When a 2D sheet of MoSeTe is calculated with PBEsol, the ionization energy is 5.04 eV.